Computed values

crystal; case; theory; remark; result
Zn on Hf's site near the interface of amorphous HfO2 on amorphous InGaZn4O7; 1.9 Å into the amorphous HfO2 from interface 2, at a site bonded to 8 O; hybrid DFT (HSE06); "one site in one model; shallow levels aren't counted; includes a wider rearrangement of the stack"; "preferred charge state for a Fermi level at the valence band top of amorphous InGaZn4O7 0.00 e; stable defect charge for the Fermi level at the bottom of the conduction band of amorphous InGaZn4O7 -2 e"
V_O with added N near the a-Al2O3/a-InGaZn4O7 interface; 6.4 Å from interface 1 on the amorphous InGaZn4O7 side; hybrid DFT (HSE06); "one site in one model; shallow levels aren't counted; the passivant doesn't stay bonded at the defect; a nearby site is lower; a lower state of another sort isn't counted; includes a wider rearrangement of the stack; a more oxidized form may be more stable"; preferred charge state for a Fermi level at the valence band top of amorphous InGaZn4O7 5 e